Simulation summary

crystal; system; method; remark; ligand-uptake reaction energy [eV]
fluorinated m-HfO2(-111) with 18.3 F/nm²; "reaction Hf(PMe3)* + PMe3(g) → Hf(PMe3)2* at a top Hf atom (originally bonded to 6 F; already out on the surface, 6.3 Å from its lattice site), reconstructed surface, 1.31 nm² cell"; rev-vdW-DF2//r2SCAN+rVV10; "not checked against measurements; a state may be metastable; the surface has many rebuilt forms, and lower ones may exist; the surface is metastable, as it has a lower form"; -1.24